With RPBE//rev-vdW-DF2, we obtain for the reaction Ru(acac)2(CO)2* → Ru(acac)(CO)2* + acac* on Ru(10-15) (acac: acetylacetonate) (remark: DFT didn't follow the whole path; the reactant is unbound in this method, so this means little) an activation energy from the adsorbed reactant of 0.00 eV.
With r²SCAN+rVV10, we obtain for wurtzite GaN alloyed with Mg and Sn at 8.33% and 8.33% of the cation sites, respectively (stress-free, one quasi-random Ga40Mg4Sn4N48 cell) a mean Z* of N normal to the c axis of -2.63 e and a Z*33(N), mean, with axis 3 along c of -2.77 e.
With HSE06 on r²SCAN+rVV10 geometries, we obtain for La_Ga at the 180° domain wall parallel to (21-30) in hexagonal wurtzite GaN (an IDB* with a kink every 2½ cells, whose step moves those kinks, charge 0, one defect per 87 Å² of wall) (remark: not checked against measurements) an Eb to the domain wall (positive if attractive) of 0.153 eV and an absolute energy difference between the two domains of 0.000 eV.
Calculations on wurtzite GaN alloyed with Ca and Si at 25% and 25% of the cation sites, respectively (stress-free, one quasi-random Ga24Ca12Si12N48 cell, lowest unconstrained path found for polarization reversal in 48 formula units) with HSE06 on r²SCAN+rVV10 geometries (remark: not checked against measurements) yield an energy barrier to polarisation reversal, ΔEb of 51.9 meV per formula unit.
Calculations on ZrO2:Si (6.25 cat%) in the monoclinic P21/c phase (clamped to the polar phase's (001) plane at 0% biaxial strain, in its own lowest orientation, one quasi-random Zr30Si2O64 cell) with r²SCAN+rVV10 yield a mean Bader charge on Si atoms of 3.29 e, a mean Bader charge on Zr atoms of 2.69 e and a mean Bader charge on O atoms of -1.36 e.
With r²SCAN-D4//ωB97X-D3(BJ), we obtain for the gas-phase dissociative ionization e⁻ + MoCl3(OMe) → MoCl3 + OCH3⁺ (rearranged) + 2 e⁻ (remark: not checked against measurements) a thermochemical onset at 0 K of 10.76 eV.
Calculations on P2 adspecies on the Si-terminated (011) surface of IrSi (cell axes b < a < c) with rev-vdW-DF2 yield a minimum adsorbate–surface P–Ir distance of 2.35 Å, a minimum adsorbate–surface P–Si distance of 2.77 Å and a P–P bond length in the adsorbate of 2.31 Å.
With HSE06 + one-dimensional multiphonon theory, we obtain for interstitial H next to interstitial O in InGaZnO4 (space group P2/m) (with its cations ordered, net spin 1 μB at charge +2 and 0 μB at charge +1, in a metastable form at charge +1) (remark: the pair isn't bound at some charges; one vibration describes it poorly; such values missed their lab check badly, and real capture can be far faster) a direct non-radiative multiphonon capture cross-section for holes at 300 K, defect initially in charge state +1 of 4.6e-23 cm², a direct non-radiative multiphonon capture cross-section for holes at 450 K, defect initially in charge state +1 of 3e-21 cm², a direct multiphonon rate coefficient for hole capture at T = 300 K into the defect with initial charge q = +1 of 3.7e-16 cm³/s and an Ea of the hole-capture cross-section σp(T) around 300 K (initial charge state q = +1) of 0.31 eV.
Calculations on an O atom (bonded to 1 In and 4 Zn; 3.81 Å from the defect) at an O vacancy holding two H (charge +2; as one H on metal and a hydroxyl; the missing O was bonded to 3 In and 1 Zn; nearest metals Zn at 1.9 Å, In at 2.2 Å, In at 2.2 Å, In at 2.7 Å and Zn at 3.3 Å) in amorphous indium-zinc oxide (1:1 In:Zn) with LAK on r²SCAN geometries (remark: such values missed their lab check; a learned potential made the glass; the structure isn't a minimum in HSE06) yield a ¹⁷O NMR quadrupolar coupling parameter C_Q of 2.06 MHz.
With DFT-PBEsol, we obtain for the band of the antisymmetric C-H stretch of CH3 bonded to C (mixed with the antisymmetric C-H stretch of CH2 bonded to C and S; the lower in wavenumber of 2 such; one mode per cell) at the reacting site after the step EtSH → SEt* + H* (EtSH dissociates at a bond to H) on bare Cu(111) (0.9 nm² cell) (remark: not checked against measurements; the product may have lower forms) an out-of-plane IR intensity per cell of 2.5 km/mol.
With r²SCAN+rVV10, we obtain for the reaction O-SiH(NMe2)2* + NH2 → O-Si(NMe2)2* + NH3 (hydrogen abstraction by a radical; following O-H* + SiH(NMe2)3 → O-SiH(NMe2)2* + HNMe2; the grafted Si is bonded to one O of the surface) on α-cristobalite SiO2(101) surface with 4.9 single silanol groups/nm² (1.63 nm² cell) a position of the slab's highest filled level on the vacuum scale prior to the reaction step of -5.45 eV, a vacuum-referenced LUMO level of the slab prior to the reaction of -1.02 eV and an outward dipole moment of the cell at the transition state relative to the unreacted surface of 0.39 e Å.
Calculations on a Ga atom (bonded to 4 O; 3.45 Å from the defect) at interstitial H (charge -1; as H on metal; nearest metals In at 1.8 Å, In at 2.0 Å, Ga at 3.3 Å, Ga at 3.4 Å and Ga at 3.5 Å) in amorphous indium-gallium oxide (3:1 In:Ga) with HSE06 on r²SCAN geometries (remark: such values missed their lab check; a learned potential made the glass; usually not the lowest form at this charge; includes a lasting rearrangement of the glass) yield a ⁷¹Ga quadrupole coupling constant (C_Q) of -19.6 MHz.
Calculations on a Fe-for-Ti substitution in rutile titania (space group P4_2/mnm, tetragonal) (charge 0, spin 2, about D2h symmetry, nucleus: O with 2 Ti at 1.88 to 1.89 Å and 1 Fe at 2.05 Å, 2.05 Å from the atom with the most spin, mean of 2 alike) with DFT-HSE06 yield a ¹⁷O Fermi contact term of -17.5 MHz, a ¹⁷O anisotropic hfi parameter (A∥ − a)/2 of -2.72 MHz, an electric quadrupole interaction constant eQV_zz/h of O-17 of -2.19 MHz, a ηQ of 0.57, a net unpaired spin inside the atomic Voronoi polyhedron of 0.077 electrons and an integrated s spin density inside the atomic PAW sphere of 0.008 electrons.
With r²SCAN+rVV10, we obtain for tetragonal P42/nmc ZrO2 with Ti substituting 6.25% of the cations (clamped to the polar phase's (111) plane at +1% biaxial strain, in its own lowest orientation, one quasi-random Zr30Ti2O64 cell) (remark: not checked against measurements) an ε∞ (mean) of 5.14.
With ωB97M-V/SMD//B3LYP-D4, we obtain for the aqueous cleavage of the Si-O bond of Si(CH2Cl)(OH)2-OSiH3 (a cluster model of a low-k film or a silane's monolayer) by acid hydrolysis with H3O⁺ (3 further explicit waters, etchant at 1 mol/L, associative path) (remark: this method missed its lab check; in ωB97M-V/SMD it lies below a neighboring minimum, so is no barrier from that side; probably too high, as the hydronium must stay beside the bond) a G(TS1) − G(separated reactants) for Si–O bond formation with H transfer at 25 °C of 84.7 kJ/mol.
With DFT-r2SCAN, we obtain for F on O's site in amorphous Ga-Zn oxide (Ga:Zn = 1:5) (charge +1, as a fluoride ion, with F bonded to Zn at 2.05 Å, Zn at 2.06 Å, Zn at 2.06 Å) (remark: a learned potential made the glass) a harmonic frequency of the defect's highest localized mode with the host clamped of 335 1/cm and an atoms-in-molecules (AIM) charge on that fluorine atom of -0.79 e.
With DFT-r2SCAN, we obtain for antipolar orthorhombic (Pbca) ZrO2 with Y on 6.25% of the cation sites and Ta on 6.25% of the cation sites (clamped to the polar phase's (001) plane at 0% biaxial strain, in its own lowest orientation, one quasi-random Zr28Y2Ta2O64 cell) (remark: not checked against measurements) an energy relative to the polar orthorhombic Pca2_1 film of -8.9 meV per formula unit.
Calculations on β-Ga2O3 (C2/m) with Ta on 2.5% of the Ga sites (9.5×10²⁰ cm⁻³) (periodic array of neutral dopants, site beside 6 O, at the undoped r2SCAN lattice, no spin-orbit coupling) with DFT-r2SCAN (remark: not checked against measurements) yield a mean energy of the second-lowest majority-spin Ta d level in the conduction band (above the valence band edge) of 4.68 eV, a bottom of the second-lowest majority-spin Ta d level in the conduction band (above the valence band edge) of 4.56 eV, a top of the second-lowest majority-spin Ta d level in the conduction band (above the valence band edge) of 4.93 eV, a filling of the second-lowest majority-spin Ta d level in the conduction band of 0.0 % and a share on Ta of the second-lowest majority-spin Ta d level in the conduction band of 69 %.
With DFT-r2SCAN, we obtain for an O atom (bonded to 3 In; 3.77 Å from the defect) at interstitial H (charge -1; as a hydroxyl; nearest metals In at 2.4 Å, In at 2.5 Å, In at 2.5 Å, In at 2.6 Å and In at 3.1 Å) in a-InGaZnO (In:Ga:Zn = 10:1:1) (remark: not checked against measurements; a learned potential made the glass; it may ionize in a larger cell; metals trap two of the electrons, and in HSE06 such forms are almost never as stable as charge +1; includes a lasting rearrangement of the glass; without the cell's charged background, about 0.2 eV higher per unit of positive charge; with the core hole its sign may differ) an initial-state O 1s binding energy relative to the average for oxygen in the defect-free film of -0.09 eV and an initial-state O 1s core-level binding energy shift relative to the same atom in the defect-free structure of 0.31 eV.
Calculations on bulk InAs (F-43m) in which 1.56% of the indium sites are occupied by silicon (impurity density 2.8×10²⁰ cm⁻³) (periodic array of neutral dopants, at the undoped r2SCAN+rVV10 lattice, no spin-orbit coupling) with DFT-r2SCAN (remark: the same calculation in HSE06 missed its lab check; the sampled k-points may miss some valleys) yield an electron conductivity effective mass of 0.237 m0 and an unscreened plasma frequency of 1.27 eV.
With DFT-r2SCAN, we obtain for F-43m 3C-SiC with 1.56% Al occupancy of the Si site (7.6×10²⁰ cm⁻³) (periodic array of neutral dopants, at the undoped r2SCAN lattice) (remark: the same calculation in HSE06 missed its lab check) a relative SOC shift of the hole optical mass in the pristine crystal under equivalent rigid-band hole doping of 1 %.
Calculations on one He atom in a-C:H with 36 at.% H (modeled as C96H54) (at one cell's bottleneck, centred 1.68 Å from the nearest atom of the undisturbed glass, closest contact He to H 1.77 Å) with transition-state theory on r²SCAN+rVV10 (remark: not checked against measurements; the glass is a bond-switching model; uncertain by an order of magnitude or more; a real film may be far more permeable) yield a log₁₀[P/(mol m⁻¹ s⁻¹ Pa⁻¹)] (that cell, dilute gas, 25 °C) of -21.6, a log₁₀[P/(mol m⁻¹ s⁻¹ Pa⁻¹)] (that cell, dilute gas, 200 °C) of -18.5 and a log₁₀[P/(mol m⁻¹ s⁻¹ Pa⁻¹)] (that cell, dilute gas, 400 °C) of -17.0.
Calculations on SiHMe3 adsorbed on bare Pt(111) (coverage 0.94 per nm², intact) with r²SCAN+rVV10 (remark: at best metastable, as a reacted form is lower in r2SCAN+rVV10) yield a shortest H-Pt bond length between adsorbate and surface of 2.28 Å and a largest change in C-H bond length on adsorption of 0.016 Å.
Calculations on an O atom (bonded to 1 In and 2 Ga at 1.82 to 2.34 Å) in a-InGaZnO (In:Ga:Zn = 2:2:1) (defect-free, quenched sample 7) with LAK on r²SCAN geometries (remark: such values missed their lab check; a learned potential made the glass) yield a ¹⁷O NMR quadrupolar coupling parameter C_Q of -4.66 MHz.